Formula & Space group & Case & Method & Remark & Result \\
\hline
CaZnAl & C2/m & Mg substituting for Zn, 1 in 12 & HSE06 & - & DOS near E_F (about ±0.4 eV) 0.407 states/eV per atom \\
Ta-Nb-Co compound Ta3NbCo8 & P3m1, #156 & iron at the cobalt position (site 3 of 4), 1 in every 24 substituted & GGA-PBEsol & - & DOS near E_F (about ±0.4 eV) 1.391 states/eV per atom; spin polarisation of the electronic states near the Fermi level -4.01 %; maximum atom-resolved spin moment 1.291 μB \\
titanium nickel silicide (TiNi3Si8) & R-3m, #166 & germanium at the silicon position (site 1 of 4), 12.5% Ge substitution & HSE06 & - & DOS near E_F (about ±0.4 eV) 0.315 states/eV per atom \\
tantalum niobium carbide (Ta5Nb3C4) & Cm, #8 & - & HSE06 & - & DOS near E_F (about ±0.4 eV) 0.220 states/eV per atom \\
tantalum niobium carbide (Ta5Nb2C7) & R-3m, #166 & vanadium at the tantalum position (site 2 of 3), 6.67% V substitution & r²SCAN+SOC & - & DOS near E_F (about ±0.4 eV) 0.335 states/eV per atom \\
Ta-Nb-Au compound Ta3Nb2Au & P4/mmm, #123 & neutral tantalum vacancy defect (next to 4 Au, 4 Nb and 6 Ta), 24 atoms per supercell & r²SCAN & - & DOS near E_F (about ±0.4 eV) 0.942 states/eV per atom \\
Sr-Pd-In compound SrPd4In & F-43m, #216 & cobalt at the palladium position, 1 in every 16 substituted & LDA & - & DOS near E_F (about ±0.4 eV) 0.563 states/eV per atom; spin polarisation of the electronic states near the Fermi level -26.54 %; net spin magnetisation per cell 2.237 μB; maximum atom-resolved spin moment 1.721 μB \\
Ru-Co-Ni-Al compound Ru2CoNi3Al6 & P3m1, #156 & neutral nickel vacancy defect (site 1 of 3), 36 atoms per supercell & HISS & - & DOS near E_F (about ±0.4 eV) 0.285 states/eV per atom \\
CGe6Si & P1, #1 & neutral germanium vacancy defect (site 6 of 6), 32 atoms per supercell & AM05 & - & DOS near E_F (about ±0.4 eV) 0.231 states/eV per atom \\
Mg-Hf-Zr compound Mg3HfZr12 & P4/mmm, #123 & neutral hafnium interstitial, 32 atoms per supercell & r²SCAN+rVV10 & - & DOS near E_F (about ±0.4 eV) 1.083 states/eV per atom \\
CaCuBi2 & P4/nmm & Sb substituting for Bi (8-fold site), 1 in 16 & HSE06 & doubtful & DOS near E_F (about ±0.4 eV) 0.379 states/eV per atom \\
In2BiSe4 & Imma & - & r²SCAN+rVV10+SOC & - & DOS near E_F (about ±0.4 eV) 0.310 states/eV per atom \\
niobium tungsten aluminum nitride (NbW2AlN4) & Pm, #6 & neutral nitrogen vacancy defect (site 2 of 4), 32 atoms per supercell & r²SCAN-L & - & DOS near E_F (about ±0.4 eV) 0.340 states/eV per atom \\
Pd-Ni-Au-In compound PdNi3Au3In3 & P3m1, #156 & neutral gold vacancy defect (next to 3 Au, 3 In and 5 Ni), 30 atoms per supercell & r²SCAN & - & DOS near E_F (about ±0.4 eV) 0.561 states/eV per atom \\
Ba4Ge2O & P21/m, #11 & tin at the germanium position (site 1 of 2), 1 in every 8 substituted & HSE06 & - & DOS near E_F (about ±0.4 eV) 0.204 states/eV per atom \\
Y-Cu-Ga compound YCu4Ga8 & C2/m, #12 & neutral gallium antisite on the copper site, 26 atoms per supercell & HSE06 & - & DOS near E_F (about ±0.4 eV) 0.243 states/eV per atom \\